Ca2AlNbO6 (space group P21/c); r²SCAN with independent particles and HSE06's gap, at long wavelengths; Δn(ω→0) in the IPA: 0.011; static refractive index in the independent-particle approximation: 2.03
Ga$_2$SiS (space group I$\bar{4}$2d, no. 122); hybrid DFT (HSE06); lattice thermal conductivity κ$_a$ at 300 K (Boltzmann transport, HSE06 hybrid functional): 11.86 W m⁻¹ K⁻¹; lattice thermal conductivity along the b axis at 300 K from the Boltzmann transport equation with HSE06: 11.86 W m⁻¹ K⁻¹; lattice part of the thermal conductivity parallel to c at 300 K (Boltzmann transport theory, HSE06 hybrid DFT): 12.44 W m⁻¹ K⁻¹; thermal-conductivity-weighted median phonon mean free path at 300 K from HSE06 BTE calculations: 168.6 nm; mean phonon thermal conductivity κ$_{ph}$ at 300 K for isotopically pure material (Boltzmann transport, HSE06): 12.21 W m⁻¹ K⁻¹; four-phonon scattering rate normalized to the total rate for heat-carrying phonons at 300 K (BTE at the HSE06 level): 9.5 %
Ti$_4$PbCa$_3$O$_{12}$ (space group Pm, no. 6); r²SCAN+rVV10; net spin moment: 0.00 μB/atom
FeSc$_6$Sb$_2$ (space group P$\bar{6}$2m, no. 189); r²SCAN, from the optical spectrum; intraband plasma energy ħω_p: 1.76 eV
alpha-AlNaH$_4$; optB86b-vdW; computed band gap E$_g$: 4.75 eV
scheelite-type BaWO4 (space group I41/a), (101) surface; DFT (r2SCAN); surface energy σ: 0.55 J/m²
In$_4$PS$_3$ (space group I4/mmm, no. 139); isotropic Eliashberg theory in r²SCAN; isotropic Eliashberg T$_c$: 9.4 K
Al$_2$Sr$_2$O$_5$ (space group Ima2, no. 46), (010)-oriented surface; r²SCAN+rVV10; surface energy σ: 1.61 J/m²
Mn$_2$RaP$_2$ (space group I4/mmm, no. 139); DFT (r2SCAN); largest atomic magnetic moment: 3.75 μ_B; saturation magnetization: 0.00 T; min(E$_{non}$-FM) − E$_{FM}$: -509 meV per magnetic atom
Cu$_3$Pd$_2$Tb (space group P6/mmm, no. 191), (11$\bar{2}$2)-oriented surface; DFT (r2SCAN); surface energy σ: 1.64 J/m²
Ba6HfO8 (space group Fm-3m); DFT (r2SCAN); average volume per atom: 20.8 Å³ per atom
MgFe3Cr8O16 (space group P-4m2); Boltzmann equation in r²SCAN+U (remark: without scattering by spins); r2SCAN+U Boltzmann-transport phonon thermal conductivity anisotropy factor (highest/lowest direction) at T = 300 K: 1.05; lowest directional κ$_L$ at 300 K (r2SCAN+U, phonon BTE): 17.74 W m⁻¹ K⁻¹; κ$_l$,avg at T = 300 K from r²SCAN+U: 18.3 W m⁻¹ K⁻¹
Sr10(PO4)6S (space group P-3); DFT (r2SCAN); ΔH$_f$: -3.13 eV atom⁻¹
EuLi$_2$GeS$_4$ (space group I$\bar{4}$2m, no. 121), (110)-oriented surface; DFT (r2SCAN); surface energy σ: 0.57 J/m²
Au$_2$SrSiSe$_4$ (space group I222, no. 23); r²SCAN+rVV10; net spin moment: 0.00 μB/atom
InZnAsTe (space group R3m, no. 160); evGW0 from r²SCAN; smallest direct gap from eigenvalue self-consistent GW0: 1.19 eV
L10-ordered IrMn; DFT (r2SCAN); shear modulus G: 151 GPa; Young's modulus: 369 GPa
AlAu$_2$Y (space group P6$_3$/mmc, no. 194); DFT (r2SCAN); net spin moment: 0.00 μB/atom
In$_6$PtGe$_2$O$_9$ (space group Fm$\bar{3}$m, no. 225); r²SCAN+rVV10; compression modulus: 145 GPa
V$_5$C$_2$ (space group C2/m, no. 12), (13$\bar{1}$)-oriented surface; DFT (r2SCAN); electron work function: 3.78 eV
PtLa$_2$Si$_2$ (space group C2/m, no. 12), (100)-oriented surface; DFT (r2SCAN); surface energy σ: 1.04 J/m²
ilmenite-type ZnTiO3 (space group R-3); r²SCAN+rVV10; phononic thermal conductivity κ$_{ph}$ parallel to the crystallographic a axis at 300 K from the BTE at the r2SCAN level: 7.18 W m⁻¹ K⁻¹; κ$_{lat}$,b (300 K, BTE, r2SCAN): 7.18 W m⁻¹ K⁻¹; κ$_L$ along c at 300 K (r2SCAN-BTE): 6.05 W m⁻¹ K⁻¹; cutoff MFP giving half of the total lattice thermal conductivity at 300 K by the BTE with the r2SCAN meta-GGA: 38.0 nm; r2SCAN-BTE orientationally averaged lattice thermal conductivity at 300 K in the isotopically pure limit: 6.87 W m⁻¹ K⁻¹; τ$_{4ph}$⁻¹/τ$_{tot}$⁻¹ for heat-carrying modes (r2SCAN-BTE, T = 300 K): 11.6 %
RuNiEr (space group Imma, no. 74); DFT (r2SCAN); r2SCAN superconducting coherence length in the clean limit: 546 nm; λ$_L$ (clean limit, r2SCAN): 57 nm; λ⟨ω²⟩ (r2SCAN): 144 meV²; ω$_{log}$ (r2SCAN): 15.3 meV
SnPdSe$_2$ (space group Pmn2$_1$, no. 31); the bands' velocities (r²SCAN, with PBEsol's spin-orbit correction); plasma frequency ω$_p$ (r²SCAN, with any spin-orbit correction): 2.30 eV
ordered Hf$_{0.8}$Zr$_{0.2}$N (space group R$\bar{3}$m, no. 166); DFT (r2SCAN); electron-phonon resistivity at 300 K: 18.1 μΩ cm
CuY$_2$Ge$_3$ (space group P6/mmm, no. 191); r²SCAN+rVV10; ΔH$_f$: -0.74 eV atom⁻¹
Cu$_2$Mg$_3$As$_4$O$_{16}$ (space group P1, no. 1); r²SCAN+U; lattice thermal conductivity along the a axis at 300 K from the Boltzmann transport equation with r2SCAN+U: 3.06 W m⁻¹ K⁻¹; lattice thermal conductivity along the b axis at 300 K (BTE, r2SCAN+U): 2.48 W m⁻¹ K⁻¹; κ$_{ph}$ ∥ c (300 K, BTE, r2SCAN with Hubbard U): 3.51 W m⁻¹ K⁻¹; lattice thermal conductivity along the most conductive direction at 300 K (BTE, r2SCAN+U): 3.99 W m⁻¹ K⁻¹; phonon mean free path at 50% cumulative lattice thermal conductivity at 300 K (BTE, r2SCAN+U): 36.9 nm; κ$_l$,avg (300 K, isotopically pure, BTE, r²SCAN+U): 3.00 W m⁻¹ K⁻¹
La3ScO6 (space group R-3); Boltzmann equation in r²SCAN; Wigner coherence term as a fraction of the total lattice thermal conductivity at 300 K (r2SCAN, Boltzmann transport): 8.00 %; lattice thermal conductivity anisotropy ratio κ$_{max}$/κ$_{min}$ at 300 K (BTE, r2SCAN): 1.14; lowest principal lattice thermal conductivity at 300 K from the phonon Boltzmann equation with r2SCAN force constants: 4.90 W m⁻¹ K⁻¹; mean ratio of phonon line width to phonon frequency at 300 K (DFT-BTE, r2SCAN): 2.70 %; directionally averaged lattice contribution to the thermal conductivity at 300 K (DFT, r2SCAN): 5.35 W m⁻¹ K⁻¹
V$_2$Mg$_3$O$_8$ (space group Cmce, no. 64); strained cells' stresses (r²SCAN); P-wave modulus M as provided to AMSET: 215 GPa
ordered CdSiAs$_{0.5}$P$_{1.5}$ (space group C2, no. 5); G0W0 from r²SCAN (with r²SCAN's spin-orbit coupling added); computed E$_g$^dir (G0W0+SOC): 2.02 eV; lowest direct bandgap relative to the fundamental bandgap (one-shot GW with spin-orbit interaction): 0.00 eV
SnMnCa$_2$O$_6$ (space group P2$_1$/c, no. 14), temperature: 300, mass of: Sn, mass: 47.9; Boltzmann equation in the hybrid HSE06, with Sn's mass set to 47.9 (remark: without scattering by spins); HSE06 phonon thermal conductivity in the b direction at 300 K from Boltzmann transport theory with one element's mass artificially altered: 6.83 W m⁻¹ K⁻¹; c-axis lattice thermal conductivity κ$_l$ at T = 300 K from Boltzmann transport with the HSE06 hybrid functional and a modified mass for one element: 7.39 W m⁻¹ K⁻¹
TiMnCa$_2$O$_5$ (space group Ima2, no. 46); r²SCAN+U; average volume per atom: 12.7 Å³ per atom